DFT results

Task: estimate the PBEsol on HSE06 geometries result for the As_{Si} defect in β-Si₃N₄ [P6₃/m, hexagonal] (charge -2, spin 1/2, about C1 symmetry, nucleus: Si with 4 N at 1.70 to 1.76 Å, 2.91 Å from the atom with the most spin) (remark: this charge is never the stable one; the isotropic part lacks core polarization).
Answer: ²⁹Si a_iso -21.3 MHz and b(²⁹Si) (A∥ = a + 2b) -1.29 MHz